DFT results

TaZrN (P4/nmm), on the lattice of TaMoN / PBE / density of states N(E) averaged over approximately E$_F$ ± 0.2 eV: 0.629 states/eV per atom
TiNb$_3$Al$_2$C$_2$ (P3m1), +1.2% biaxial strain in the (0001) plane / PBE / density of states N(E) averaged over approximately E$_F$ ± 0.2 eV: 0.410 states/eV per atom
KBaFe$_4$As$_4$ (C2/m), +2.25% biaxial strain in the (100) plane, other dimensions held / PBEsol / density of states N(E) averaged over approximately E$_F$ ± 0.2 eV: 0.831 states/eV per atom / spin polarization around the Fermi energy: -27.98 % / maximum site-projected spin moment: 1.263 μB / E$_{strain}$: 9.415 meV per atom / avg. in-plane stress (+ = tension): 3.358 GPa
In2GaTe2Se (Immm) / LDA (VWN) / density of states N(E) averaged over approximately E$_F$ ± 0.2 eV: 0.372 states/eV per atom